DFT results

a-InGaZnO4 obtained at a quenching rate of 270 K ps⁻¹, O atom (bonded to 1 In, 1 Ga and 2 Zn; 2.41 Å from the defect) at an O vacancy (charge +2; the missing O was bonded to 2 In and 2 Zn; nearest metals Zn at 1.6 Å, Zn at 1.9 Å, In at 2.5 Å, In at 2.6 Å and Ga at 3.0 Å)
functional: HSE06 on r²SCAN geometries
remark: such values missed their lab check; a learned potential made the glass; includes a lasting rearrangement of the glass
¹⁷O quadrupole coupling constant (C_Q): -1.76 MHz